Crystal; Space group; Case; Method; Remark; Result
monoclinic NaTlFe2Te4 (sodium thallium iron telluride); C2, monoclinic; -; DFT-PBEsol; -; ΔE_f -0.17 eV per atom
orthorhombic ordered Fe2Ga0.5Al0.5Sn; Pmmm, orthorhombic; -; DFT (LDA); doubtful: it includes the strain energy of another functional's geometry; ΔE_f 0.02 eV per atom
Au3GaBi2; I4/mmm; -; r2SCAN+SOC; -; ΔE_f 0.06 eV per atom
trigonal Mg2Al2S3Te2; P-3m1, trigonal; -1.6% biaxial strain parallel to (0001); MACE-MPA-0+D3(BJ) (machine-learned potential); without LO-TO splitting; maximum zone-center phonon frequency (no LO-TO splitting) 558 1/cm
monoclinic ordered In0.5Ga0.25Al0.25Se; C2, monoclinic; -; HISS; -; computed lowest direct bandgap 2.450 eV
tetragonal SrCaSb (strontium calcium antimonide); I4/mmm, tetragonal; -; MACE-MPA-0+D3(BJ) (machine-learned potential); -; bulk modulus B_0 35 GPa
cubic intermetallic TiRh2In; Fm-3m, cubic; -; DFT-HSE06; -; lowest optical-branch frequency at the BZ center (negative for an imaginary mode) 145.6 1/cm
tetragonal intermetallic HfAg5; P4/mmm, tetragonal; -; DFT-r2SCAN; -; "D_calc 11.06 g/cc; average distance from each atom to its closest neighbor 2.900 Å; cell parameter a 2.976 Å; cell length c 12.17 Å; average of the 12 shortest interatomic distances from the Hf site 2.989 Å"
tetragonal Hg2ZnSeTe2; I-4m2, tetragonal; -; DFT-HSE06; -; m_e* 0.04 m₀
tetragonal intermetallic Mg3CuAg2; P4/mmm, tetragonal; -; DFT-HSE06; -; bulk modulus B_0 64 GPa
rhombohedral V2CGa; R-3m, rhombohedral; -; DFT-r2SCAN; -; average volume per atom 11.9 Å³/atom
monoclinic CsRbLi2SnSe4; P2, monoclinic; -; PET-OMAD-S+D3(BJ) (machine-learned potential); -; "shear modulus (VRH average) 12.25 GPa; Young's modulus (Voigt–Reuss–Hill average) 30.66 GPa; Poisson's ratio (Voigt–Reuss–Hill average) 0.252; isotropic aggregate V_P 2.863 km/s; isotropic aggregate V_S 1.649 km/s; Debye temperature (elastic) 181.0 K"
rhombohedral CaGeF6; R-3, rhombohedral; -; DFT-r2SCAN; doubtful: two programs disagree under PBEsol; lowest optical-branch frequency at the BZ center (negative for an imaginary mode) 96.64 1/cm
Ga4PSb3; Cm; -1.6% biaxial strain in the (001) plane; CHGNet 0.3.0 (machine-learned potential); without LO-TO splitting; maximum zone-center phonon frequency (no LO-TO splitting) 249 1/cm
cubic NbGe (niobium germanide); P213, cubic; -; DFT-HSE06; -; N(E) within ~0.2 eV of E_F 0.315 states/eV per atom
Si2Ge3C; Imm2; -0.5% biaxial strain in the (001) plane; DFT-r2SCAN; -; "N(E) within ~0.2 eV of E_F 0.026 states/eV per atom; E_strained − E_unstrained 0.556 meV/atom; direction-averaged in-plane stress σ_ip (positive for tension) -0.998 GPa"